Computed values

* ilmenite-type TiMnO3: r2SCAN shear modulus μ 68 GPa, modulus of elasticity 182 GPa